Computed values

At the r2SCAN+U+rVV10 level, monoclinic KCuMgCl$_5$ (space group C2/c, No. 15) shows a total magnetic moment per atom of 0.00 μB/atom.